When Zn$_{5}$S$_{4}$Se (I$\bar{4}$m2) ((001) plane strained biaxially by +2.4%) is calculated with r2SCAN, the direction-averaged hole mass m$_{h}$ (harmonic mean) is 0.413 m_0, the strain energy E$_{s}$ is 6.285 meV atom⁻¹ and the mean in-plane stress (negative in compression) is 2.093 GPa.